Calculated properties

compound, symmetry, case, method, remark, surface formation energy [J m-2]
BaSrZnAl(11-20) slab, No. 160, 4.5-Å-thick slab, r2SCAN+SOC, doubtful: it includes the strain energy of another functional's geometry, 0.6
Rb4Au2O(010) slab, No. 12, 6.5-Å-thick slab, SevenNet-l3i5 (machine-learned potential), -, 0.1
SrPtAs, P-6m2, "(11-20) surface, 6.4 Å film", MACE-MPA-0 (machine-learned potential), -, 0.9
La4Pd2Ag5(100) slab, No. 10, 22.1-Å-thick slab, r2SCAN+SOC, doubtful: it includes the strain energy of another functional's geometry, 0.9
MgCN2, I-42d, "(110) surface, 12.6 Å film", PBEsol, "doubtful: the cells may differ in a second way, such as a distortion that only some of them made, so their differences needn't come from the stated change", 0.3
BaCaZnIn(110) slab, No. 216, 13.9-Å-thick slab, HSE06, doubtful: it includes the strain energy of another functional's geometry, 0.5
AcZnPO(100) slab, No. 129, 6.1-Å-thick slab, HSE06, -, 1.0
ZrWMoN2, Cc, "(010) surface, 7.8 Å film", r2SCAN, -, 2.5